Calculated properties

Ir, (0001) film, about 13 Å thick | PBEsol | lattice constant a: 2.710 Å | mean distance to the nearest neighbour: 2.672 Å | height between the outermost atoms: 10.92 Å
WCu4 in Pm, monoclinic, neutral copper vacancy (V_Cu) (next to 8 Cu and 2 W), 30-atom cell | vdW-DF-cx | density of states within about 0.4 eV of the Fermi level: 0.561 states/eV per atom
Co2Pd2Ni in R3m, rhombohedral, (11-20) facet, 6.5 Å film | r²SCAN | density of states within about 0.2 eV of the Fermi level: 0.952 states/eV per atom | spin polarisation near the Fermi level: -69.99 % | largest spin moment on one atom: 2.106 μB
Hf2SnSe6, tin-site lead (Pb_Sn) in a sheet, 1 in 4 | HSE06 | substitution energy: 1.13 eV
silver aluminum telluride in P-4m2, tetragonal | PET-OMat-S+D3(BJ) (machine-learned potential) | bulk modulus: 49 GPa
ordered CdS0.5Se0.5 in Pmmn, orthorhombic, (100) facet, 7.8 Å film | r²SCAN | mean distance to the nearest neighbour: 2.574 Å | distance between the film's outermost nuclei: 6.273 Å | shortest distance between two atoms: 2.536 Å
lead selenide in P63/mmc, hexagonal, (10-10) facet, 14.6 Å film | HSE06 | electron affinity: 4.19 eV; vs experiment: PbSe (Fm-3m): electron affinity = 4.2 eV
Fe2Ge in I4/mmm, (110) surface, 10.8 Å film | PBEsol | surface energy: 1.16 J/m2
Hf2ZrNi in P4/mmm, (110) surface, 11.2 Å film | PET-OMat-S (machine-learned potential) | surface energy: 1.45 J/m2
Ti2CSb in R-3m, N substituting for C, 1 in 7 | MS1 (remark: doubtful: it includes the strain energy of another functional's geometry) | substitution energy: -1.44 eV
CrGa2S4 in P-3m1 | sX-LDA | calculated band gap: 0.00 eV
MoRu6Al5 in Immm, orthorhombic, ruthenium-site iridium (Ir_Ru) (next to 7 Al and 1 Mo), 1 in 12 | r²SCAN | density of states within about 0.4 eV of the Fermi level: 0.412 states/eV per atom